First-principles data

1. orthorhombic MgSiN2 (Pna21), (010) surface: r2SCAN (remark: on (010), C next to Mg, H to Mg and N) dissociative adsorption barrier of gas-phase CH₄ (r2SCAN) 0.62 eV, energy barrier for CH₄ dissociation from the molecularly adsorbed state (r²SCAN) 0.82 eV, r2SCAN transition-state energy for CH₄ dissociation 0.62 eV
2. calcium scandium oxide (CaSc₂O₄) (Cmcm, no. 63), (130) surface: r2SCAN (remark: on (130), C next to Sc, H to O and Sc) dissociative adsorption barrier of gas-phase CH₄ (r2SCAN) 0.99 eV, energy barrier for CH₄ dissociation from the molecularly adsorbed state (r²SCAN) 1.13 eV, r2SCAN transition-state energy for CH₄ dissociation 0.99 eV
3. dicalcium nitride hydride (Ca₂NH) (Pnma, no. 62), (101) surface: r2SCAN (remark: on (101), C next to Ca, H to Ca and N) dissociative adsorption barrier of gas-phase CH₄ (r2SCAN) 0.32 eV, energy barrier for CH₄ dissociation from the molecularly adsorbed state (r²SCAN) 0.48 eV, r2SCAN transition-state energy for CH₄ dissociation 0.32 eV
4. ZrNi8InGa6 (P4/mmm), (100) surface: r2SCAN (remark: on the ZrNi4Ga3 side of (100), C next to Zr, H to Ni and Zr) dissociative adsorption barrier of gas-phase CH₄ (r2SCAN) 0.39 eV, energy barrier for CH₄ dissociation from the molecularly adsorbed state (r²SCAN) 0.72 eV, r2SCAN transition-state energy for CH₄ dissociation 0.39 eV, r2SCAN dissociative adsorption energy of CH₄ (adjacent fragments) -0.42 eV
5. Y₅Th₂Sc₂(001) surface (Cmcm, no. 63): r2SCAN (remark: on (001), next to Sc and Y) dissociative adsorption barrier of gas-phase CH₄ (r2SCAN) 0.64 eV, r2SCAN transition-state energy for CH₄ dissociation 0.64 eV
6. Nb₄O₅(201) surface (P4₂/nmc, no. 137): r2SCAN (remark: on (201), next to Nb) dissociative adsorption barrier of gas-phase CH₄ (r2SCAN) 0.19 eV, energy barrier for CH₄ dissociation from the molecularly adsorbed state (r²SCAN) 0.33 eV, r2SCAN transition-state energy for CH₄ dissociation 0.19 eV, r2SCAN dissociative adsorption energy of CH₄ (adjacent fragments) -0.62 eV
7. Mg₆Cr₂RhV₉O₂₄(011) surface (C2/m, no. 12): r2SCAN (remark: on (011), with the saddle 0.35 eV below the gas) dissociative adsorption barrier of gas-phase CH₄ (r2SCAN) 0.00 eV
8. Y₅Rh₂Pt₂(010) surface (Pnma, no. 62): r2SCAN (remark: on (010), C next to Y, H to Rh and Y) dissociative adsorption barrier of gas-phase CH₄ (r2SCAN) 0.97 eV, energy barrier for CH₄ dissociation from the molecularly adsorbed state (r²SCAN) 1.08 eV, r2SCAN transition-state energy for CH₄ dissociation 0.97 eV, r2SCAN dissociative adsorption energy of CH₄ (adjacent fragments) -0.29 eV
9. Ir₃Sb₂Te₆(101̄1) surface (R3̄, no. 148): r2SCAN (remark: on the SbTe side of (10−11), next to Ir) dissociative adsorption barrier of gas-phase CH₄ (r2SCAN) 0.89 eV, energy barrier for CH₄ dissociation from the molecularly adsorbed state (r²SCAN) 0.95 eV, r2SCAN transition-state energy for CH₄ dissociation 0.89 eV, r2SCAN dissociative adsorption energy of CH₄ (adjacent fragments) 0.86 eV
10. Ca3ZrTi2N6 (Pmmn), (001) surface: r2SCAN (remark: on (001), C next to Ca, H to Ca and N) dissociative adsorption barrier of gas-phase CH₄ (r2SCAN) 0.48 eV, energy barrier for CH₄ dissociation from the molecularly adsorbed state (r²SCAN) 0.72 eV, r2SCAN transition-state energy for CH₄ dissociation 0.48 eV
11. La₃Ru(010) surface (Pnma, no. 62): r2SCAN (remark: on (010), C next to La, H to La and Ru) dissociative adsorption barrier of gas-phase CH₄ (r2SCAN) 0.83 eV, energy barrier for CH₄ dissociation from the molecularly adsorbed state (r²SCAN) 0.93 eV, r2SCAN transition-state energy for CH₄ dissociation 0.83 eV, r2SCAN dissociative adsorption energy of CH₄ (adjacent fragments) -0.55 eV
12. Sc₃Zr₂Bi₃(0001) surface (P6₃/mcm, no. 193): r2SCAN (remark: on (0001), next to Zr) dissociative adsorption barrier of gas-phase CH₄ (r2SCAN) 0.23 eV, energy barrier for CH₄ dissociation from the molecularly adsorbed state (r²SCAN) 0.44 eV, r2SCAN transition-state energy for CH₄ dissociation 0.23 eV
13. yttrium monoaluminate perovskite(121) surface: r2SCAN (remark: on (121), C next to Al and Y, H to Al and O) dissociative adsorption barrier of gas-phase CH₄ (r2SCAN) 0.93 eV, energy barrier for CH₄ dissociation from the molecularly adsorbed state (r²SCAN) 1.09 eV, r2SCAN transition-state energy for CH₄ dissociation 0.93 eV